Calculated properties

According to MS2, 3C-SiC (F-43m) has a calculated band gap of 1.7 eV. In the lab, SiC (F-43m) shows a band gap of 2.39 eV (3C, 298 K). At the PBE level, ordered Si0.5Ge0.5 (P-3m1, trigonal) shows a volume of 22 Å^3/atom. At the PET-MAD-S 1.6 (machine-learned potential) level, BrClIPbRb (Pmmm, orthorhombic) (remark: without LO-TO splitting) shows a highest Γ-point phonon frequency of 139 cm^-1. At the PBEsol level, Sn3GeSi2N8 (Pm) (+1.5% biaxial strain in the (001) plane) shows a strain energy per atom of 3.726 meV atom⁻¹ and an average in-plane normal stress (+ tensile, − compressive) of 3.040 GPa.